Calculated properties

Task: estimate the r2SCAN+SOC result for the Sc-Bi compound Sc$_5$Bi (space group #65).
Answer: computed band gap 0.00 eV

Q: What does PET-OMat-S (machine-learned potential) give for the Mn-Rh-Pt compound MnRh$_3$Pt (space group #11) (remark: not the ground state; without LO-TO splitting)?
A: The highest-frequency Γ mode without LO–TO splitting is 243 cm-1.

Task: estimate the DFT-LDA result for Ni$_2$YbAsP (space group #42) (remark: doubtful: it includes the strain energy of another functional's geometry).
Answer: E$_{mix}$ (ref. YbNi$_2$P$_2$ and YbNi$_2$As$_2$, both I4/mmm) 8.640 meV per atom

Q: What does GGA-PBEsol give for SnSi$_8$C (space group #8)?
A: The isotropic shear modulus μ (Hill approximation) is 56.34 GPa, the VRH Young's modulus is 141.1 GPa, the Poisson's ratio (Voigt–Reuss–Hill average) is 0.252, the Vickers hardness predicted by an empirical model is 8.507 GPa, the polycrystalline longitudinal elastic wave velocity v$_l$ is 7.370 km s⁻¹ and the transverse wave speed c$_T$ in a polycrystalline solid is 4.244 km s⁻¹.

Task: estimate the vdW-DF2 result for a (100)-oriented surface of Hf-Cu-Zn compound HfCu$_4$Zn$_4$ (space group #139) (12.6 Å film) (remark: doubtful: it includes the strain energy of another functional's geometry).
Answer: γ$_{surf}$ 0.78 J m⁻²

Task: estimate the r2SCAN meta-GGA result for hafnium zirconium titanium nitride (HfZr$_2$TiN$_4$) (space group #12).
Answer: lattice parameter along the a axis 10.55 Å, cell parameter along the b axis 3.177 Å and c-axis lattice parameter 5.503 Å

Q: What does r2SCAN meta-GGA give for a (001)-oriented surface of tungsten silicide (WSi) (space group #129) (11.2 Å film)?
A: The computed band gap is 0.00 eV.

Q: What does GGA-PBEsol give for hafnium-site scandium (Sc$_\text{Hf}$) in hafnium titanium niobium silicide (Hf$_2$TiNbSi$_8$) (space group #21) (1 in 8)?
A: The D(E) averaged from about 0.4 eV below to about 0.4 eV above E$_F$ is 0.284 states/eV per atom.

Q: What does PET-OMat-S (machine-learned potential) give for LaHfAs2 (space group R-3m)?
A: The elastic constant C$_{44}$ is 76.38 GPa, the Poisson's ratio (Voigt–Reuss–Hill average) is 0.272, the polycrystalline longitudinal elastic wave velocity v$_l$ is 4.439 km s⁻¹, the transverse wave speed c$_T$ in a polycrystalline solid is 2.485 km s⁻¹ and the Debye temperature Θ$_D$ from the average sound velocity is 285.4 K.

Task: estimate the PET-OMAD-S (machine-learned potential) result for Y3PtZn3Si2 (space group P-62m).
Answer: bulk modulus B 94 GPa

Task: estimate the mBJ result for Rh2P2SeS (space group P21) (remark: doubtful).
Answer: m$_e$* 1.37 m_e

Task: estimate the HSEsol result for a (10$\bar{1}$0)-oriented surface of Ru-Co compound RuCo$_3$ (space group #164) (6.7 Å film).
Answer: work function Φ 4.71 eV

Q: What does HSE06 hybrid DFT give for potassium thorium gold telluride (K$_2$ThAu$_2$Te$_4$) (space group #12)?
A: The computed largest eigenvalue gap in the neighborhood of the Fermi level is 1.431 eV and the computed HOMO-LUMO energy gap ΔE$_{HL}$ is 1.431 eV.

Task: estimate the HSE06 hybrid DFT result for Ba2SrWO6 (space group C2/m).
Answer: lattice parameter along the a axis 10.42 Å, cell parameter along the b axis 6.030 Å and c-axis lattice parameter 6.121 Å

Task: estimate the GGA-PBEsol result for Co substituting for Zn in MgRh4ZnGa2 (space group P4/mmm) (1 in 4).
Answer: D(E) averaged from about 0.4 eV below to about 0.4 eV above E$_F$ 0.437 states/eV per atom, spin polarization near E$_F$ -22.66 %, cell spin magnetic moment 2.737 μB and maximum spin magnetic moment on a single atom 1.947 μB

Q: What does HSE06 hybrid DFT give for Mo substituting for Au in purple plague (AuAl2) (space group Fm-3m) (25% Mo)?
A: The D(E) averaged from about 0.4 eV below to about 0.4 eV above E$_F$ is 0.355 states/eV per atom.

Q: What does r2SCAN+D3(BJ)-ATM give for Zn substituting for Li in KLiCu2Br4 (space group I222) (1 in 4)?
A: The substitutional energy is 3.86 eV.

Task: estimate the MS1 result for aluminum-site indium (In$_\text{Al}$) in magnesium aluminum selenide (Mg$_2$Al$_2$Se$_5$) (space group #164) (1 in 8) (remark: doubtful: it includes the strain energy of another functional's geometry).
Answer: substitutional energy 1.00 eV

Q: What does mTASK give for a neutral silicon antisite on the manganese site (Si$_\text{Mn}$) (site 2 of 2) in MnNa$_2$SiSe$_4$ (space group #81) (32-atom cell)?
A: The cell spin magnetic moment is 5 μB and the maximum spin magnetic moment on a single atom is 4.588 μB.

Q: What does optB88-vdW give for a (001)-oriented surface of Ag-Al compound Ag$_8$Al (space group #139) (6.1 Å film) (remark: doubtful: the k-mesh, or the interpolation on it, may be too coarse)?
A: The D(E) averaged from about 0.2 eV below to about 0.2 eV above E$_F$ is 0.299 states/eV per atom.

Task: estimate the HSE06 hybrid DFT result for MgSiO3 post-perovskite (space group Cmcm).
Answer: computed band gap 7.10 eV
Measurements on MgSiO3 (enstatite, Pbca) find a band gap of 8.8 eV (300 K, normal-incidence specular reflectance).

Task: estimate the GGA-PBEsol result for germanium-site antimony (Sb$_\text{Ge}$) in hafnium germanide (Hf$_3$Ge$_2$) (space group #127) (1 in 12).
Answer: D(E) averaged from about 0.4 eV below to about 0.4 eV above E$_F$ 0.641 states/eV per atom

Task: estimate the DD-PBE0 result for O substituting for Cl in Cs2SnCl4Br2 (space group I4/mmm) (1 in 16).
Answer: computed largest eigenvalue gap in the neighborhood of the Fermi level 5.223 eV, computed HOMO-LUMO energy gap ΔE$_{HL}$ 5.223 eV, cell spin magnetic moment 1 μB and maximum spin magnetic moment on a single atom 0.745 μB

Q: What does TM give for a (010)-oriented surface of Sc$_3$SiSe$_2$ (space group #15) (17.2 Å film) (remark: doubtful: it includes the strain energy of another functional's geometry)?
A: The γ$_{surf}$ is 1.67 J m⁻².

Q: What does HISS give for a neutral scandium antisite on the palladium site (Sc$_\text{Pd}$) in Sc-Pd-Ag compound Sc$_2$PdAg (space group #225) (32-atom cell)?
A: The D(E) averaged from about 0.4 eV below to about 0.4 eV above E$_F$ is 0.547 states/eV per atom.

Task: estimate the r2SCAN meta-GGA result for calcium indium germanide (CaInGe) (space group #194).
Answer: E$_{form}$ -0.53 eV per atom

Q: What does HSE06 hybrid DFT give for a neutral Bi vacancy in BiGaO3 (space group P-1) (30-atom cell) (remark: doubtful: it relaxed to a cell whose proportions differ from the given one's by over 8%)?
A: The computed largest eigenvalue gap in the neighborhood of the Fermi level is 2.215 eV, the computed HOMO-LUMO energy gap ΔE$_{HL}$ is 2.215 eV, the cell spin magnetic moment is 3 μB and the maximum spin magnetic moment on a single atom is 0.842 μB.

Q: What does GGA-PBEsol give for a (311)-oriented surface of L12 GaFe$_3$ (space group #221) (4.3 Å film)?
A: The D(E) averaged from about 0.2 eV below to about 0.2 eV above E$_F$ is 0.840 states/eV per atom, the spin polarization near E$_F$ is -44.77 % and the maximum spin magnetic moment on a single atom is 2.570 μB.

Q: What does r2SCAN meta-GGA give for the La-Pd-Al compound LaPd$_2$Al$_3$ (space group #191)?
A: The D(E) averaged from about 0.4 eV below to about 0.4 eV above E$_F$ is 0.456 states/eV per atom.

Q: What does DFT-LDA give for the Ir-Rh-Ni compound IrRhNi$_2$ (space group #99)?
A: The D(E) averaged from about 0.4 eV below to about 0.4 eV above E$_F$ is 1.596 states/eV per atom and the maximum spin magnetic moment on a single atom is 0.001 μB.

Task: estimate the r2SCAN+SOC result for lithium uranium nitride (Li$_2$UN$_2$) (space group #164).
Answer: net spin moment 0.38 Bohr magnetons per atom

Q: What does r2SCAN meta-GGA give for a (11$\bar{2}$0)-oriented surface of BaGeAs (space group #187) (4.6 Å film)?
A: The average distance from each atom to its closest neighbor is 2.833 Å, the film thickness t from the outermost nuclear positions is 2.606 Å and the closest atom–atom distance is 2.570 Å.